Calculated properties

Crystal, Symmetry, Case, Method, Result
TiCrC2, R-3m, "neutral Ti vacancy, 28-atom cell", r2SCAN+rVV10, density of electronic states g(E) within roughly 0.4 eV on either side of the Fermi level 0.466 states/eV per atom
monoclinic SnZrS4, P2/m, "2D sheet, 2-layer", r²SCAN, calculated Eg 0.56 eV